With DD-RSH-CAM, we obtain for F in an interstitial position (F_i) in cubic boron monoarsenide (#216) (remark: a lower state may be missing; this method missed its lab check) a maximum stable charge state of 1 e and a q_min (lowest stable charge state) of -1 e. Calculations on the bond scission of adsorbed CH2OH that gives CHOH* and H* on platinum (111) with harmonic transition-state theory on RPBE//rev-vdW-DF2 yield a log10 of the rate constant of the forward reaction in s⁻¹ at 200 °C of 7.0, a log10 of the rate constant of the forward reaction in s⁻¹ at 300 °C of 8.0, a log10 of the rate constant of the forward reaction in s⁻¹ at 400 °C of 8.7 and a log10 of the reverse rate coefficient in s⁻¹ per surface site at 300 °C, for unit coverages of the reacting species of 6.5.